PBE0-D3(BJ)//ωB97X-D3(BJ) gives the exchange reaction WOCl4(g) + Al(CH3)3(g) → WO(CH3)Cl3(g) + Al(CH3)2Cl(g) (remark: not checked against measurements) an enthalpy of the singlet transition state for step 1 of 2 relative to the separated reactants at 298 K of -45.2 kJ mol⁻¹.
LAK on r2SCAN geometries predicts that an O atom (bonded to 3 In and 1 Zn at 2.06 to 2.36 Å) in amorphous 3:1:1 indium-gallium-zinc oxide (melt-quench model no. 1, without defects) (remark: such values missed their lab check; a learned potential made the glass) has a ¹⁷O quadrupolar coupling constant C_Q of 1.94 MHz.